Calculated properties

At the r2SCAN+rVV10 level, the reaction O-H* + (O)2Ta(NMe2)3* → (O)3Ta(NMe2)2* + HNMe2 (later ligand exchange; following O-H* + Ta(NMe2)5 → O-Ta(NMe2)4* + HNMe2 and then O-H* + O-Ta(NMe2)4* → (O)2Ta(NMe2)3* + HNMe2; the grafted Ta is bonded to two O of the surface) on OH-terminated amorphous SiO2 (4.1 OH nm⁻²) (simulation box cross-sectional area: 1.45 nm2) (remark: one patch of a glass that a learned potential made) shows a highest occupied level of the slab relative to the vacuum level before the reaction of -5.45 eV, a lowest unoccupied energy level of the starting slab with respect to vacuum of -1.56 eV and a change in outward dipole moment per cell from the initial surface to the transition state of 0.10 e Å. According to r2SCAN+rVV10, the reaction O-H* + Al(iBu)3 → O-Al(iBu)2* + isobutane (first ligand exchange) on α-Al2O3(0001) bearing 15.3 bridging OH per nm² (hydroxylated) (simulation box cross-sectional area: 1.37 nm2) has a highest occupied level of the slab relative to the vacuum level before the reaction of -5.57 eV, a lowest unoccupied energy level of the starting slab with respect to vacuum of -0.60 eV and a change in outward dipole moment per cell from the initial surface to the transition state of -0.60 e Å. According to r2SCAN+rVV10, a neutral Y atom on Al's site in clean 2×2-reconstructed AlN(0001) with aluminum adatoms (simulation box cross-sectional area: 1.00 nm2) (remark: includes a rearrangement of the surface; its k-points omit Γ, so the gap may be too wide) has a highest occupied level of the slab (with Y in an adatom's place, relative to vacuum) of -3.35 eV, a lowest unoccupied level of the slab (with Y in an adatom's place, relative to vacuum) of -2.14 eV, a highest occupied level of the slab (with Y in the top atomic layer (a site that bears an adatom), relative to vacuum) of -4.14 eV and a lowest unoccupied level of the slab (with Y in the top atomic layer (a site that bears an adatom), relative to vacuum) of -3.08 eV. At the r2SCAN+rVV10 level, the reaction N-H* + SiHMe3 → N-SiMe3* + H2 (first ligand exchange) on (0001) face of β-Si3N4 bearing 6.0 NH2 and 6.0 NH per 100 Å² (simulation box cross-sectional area: 1.50 nm2) shows a highest occupied level of the slab relative to the vacuum level before the reaction of -4.24 eV, a lowest unoccupied energy level of the starting slab with respect to vacuum of -0.54 eV and a change in outward dipole moment per cell from the initial surface to the transition state of -0.51 e Å. According to r2SCAN+rVV10, the reaction H2O(g) + C2H5* → OH* + C2H6(g) (exchange with a surface group; the molecule's H atom bonds to the surface group's C atom, and the rest of the molecule stays on the surface) at a surface Al atom on otherwise H-covered AlN(0001) (H on three top atoms in four, a neighbouring Al bears H, 1.00 nm² cell) (remark: its k-points omit Γ, so the gap may be too wide; the surface rearranged as it relaxed) has a highest occupied level of the slab relative to the vacuum level before the reaction of -7.32 eV, a lowest unoccupied energy level of the starting slab with respect to vacuum of -3.37 eV and a vacuum-aligned highest occupied eigenvalue of the slab in the final state without any gas-phase product of -7.69 eV. According to r2SCAN+rVV10, the reaction O-H* + TiCl4 → O-TiCl3* + HCl (first ligand exchange) on hydroxylated monoclinic ZrO2(-111), with 2.3 terminal OH, 2.3 bridging OH and 2.3 H2O per nm² (1.33 nm² cell) (remark: other bonds change too) has a vacuum-aligned highest occupied eigenvalue of the slab in the final state without any gas-phase product of -7.39 eV, an E_LUMO − E_vac of the slab after reaction, with any gaseous byproduct removed of -4.09 eV and a change in outward dipole moment per cell from the pre-reaction to the post-reaction surface (any gaseous product removed) of -0.56 e Å. At the r2SCAN+rVV10 level, the etch step H2O2(g) → H2O (near the surface, with no covalent bond to it) + O (on a further Ge and its neighbour Ge), with the surface's Ge-Ge and Ge-Ge parted (the first reaction of H2O2 near the Ge-Ge back bond of (*Ge)(*Si)(*SiH)GeH) on Si0.5Ge0.5(100)-(2×1):H (one H per dimer atom) (near the site: one Ge that starts bonded to Si at 2.38, Ge at 2.44, Ge at 2.44 and Ge at 2.46 Å, 1.22 nm² cell) (remark: its k-points omit Γ, so the gap may be too wide; one random arrangement of the alloy) shows a highest occupied level of the slab relative to the vacuum level before reaction of -5.06 eV and a pre-reaction lowest unoccupied energy level of the slab with respect to vacuum of -3.38 eV. At the r2SCAN+rVV10 level, the reaction O-H* + BCl3 → O-BCl2* + HCl (first ligand exchange) on hydroxylated m-HfO2(-111) with 2.3 terminal OH, 2.3 bridging OH and 2.3 H2O per nm² (simulation box cross-sectional area: 1.31 nm2) shows a highest occupied level of the slab relative to the vacuum level before the reaction of -6.56 eV and a lowest unoccupied energy level of the starting slab with respect to vacuum of -1.74 eV. According to r2SCAN+rVV10, the etch step H(g) → H (on the site's neighbour Si), with none of the surface's bonds parted, though Si-Si is stretched to 2.9 Å (the first reaction of H• near the C-Si back bond of (*Si)2(*SiH)CH; C in place of the reacting Si atom) on H-Si(100) surface (2×1, 1 H on each dimer atom) (simulation box with 1.18 nm² in-plane area) (remark: its k-points omit Γ, so the gap may be too wide) has a highest occupied level of the slab relative to the vacuum level before reaction of -5.20 eV and a pre-reaction lowest unoccupied energy level of the slab with respect to vacuum of -3.55 eV. At the r2SCAN+rVV10 level, the etch step (*Ge)2(*GeH)Ge• + F2(g) → (*Ge)2(*GeH)GeF + F(g) (the dangling bond taking F from F2) on H-Ge(100) surface (2×1, 1 H on each dimer atom) (simulation box with 1.28 nm² in-plane area) (remark: its k-points omit Γ, so the gap may be too wide) shows a highest occupied level of the slab relative to the vacuum level before reaction of -4.93 eV and a pre-reaction lowest unoccupied energy level of the slab with respect to vacuum of -4.18 eV. According to r2SCAN+rVV10, the reaction O-H* + MoO2Cl2 → O-MoO2Cl* + HCl (first ligand exchange) on hydroxylated wurtzite ZnO(10-10), with 3.0 terminal OH, 3.0 bridging OH and 3.0 H2O per nm² (simulation box cross-sectional area: 1.34 nm2) has a highest occupied level of the slab relative to the vacuum level before the reaction of -5.85 eV and a lowest unoccupied energy level of the starting slab with respect to vacuum of -4.08 eV. According to r2SCAN+rVV10, the etch step *Ga + *SbH2 + HBr(g) → *Ga-Br + SbH3(g) (HBr turning SbH2 into SbH3; once the site has reacted with 2 HBr) on clean GaSb(110) surface (simulation box with 1.58 nm² in-plane area) (remark: its k-points omit Γ, so the gap may be too wide) has a highest occupied level of the slab relative to the vacuum level before reaction of -5.47 eV, a pre-reaction lowest unoccupied energy level of the slab with respect to vacuum of -4.16 eV, a vacuum-aligned highest occupied level of the product slab, free of gaseous products of -5.75 eV and a vacuum-referenced energy of the slab's lowest unoccupied state after reaction and desorption of any volatile product of -4.50 eV. According to r2SCAN+rVV10, a neutral Sb atom on N's site in H-covered AlN(0001)-2×2 with N adatoms (1.00 nm² cell) (remark: includes a rearrangement of the surface; its k-points omit Γ, so the gap may be too wide) has a highest occupied level of the slab (with Sb in the fourth atomic layer, relative to vacuum) of -4.75 eV, a lowest unoccupied level of the slab (with Sb in the fourth atomic layer, relative to vacuum) of -2.04 eV, a highest occupied level of the slab (with Sb in the sixth atomic layer, relative to vacuum) of -5.00 eV and a lowest unoccupied level of the slab (with Sb in the sixth atomic layer, relative to vacuum) of -1.98 eV. At the r2SCAN+rVV10 level, the etch step *GeBr2 + HBr(g) → *GeBr2-Br + H (on 1 O) (HBr splitting its H-Br bond; once the site has reacted with 2 HBr) on clean rutile GeO2(110) surface (simulation box with 1.07 nm² in-plane area) (remark: sensitive to the slab's thickness) shows a highest occupied level of the slab relative to the vacuum level before reaction of -7.39 eV, a pre-reaction lowest unoccupied energy level of the slab with respect to vacuum of -5.17 eV and a change in outward dipole moment per cell from the initial surface to the transition state of -0.31 e Å.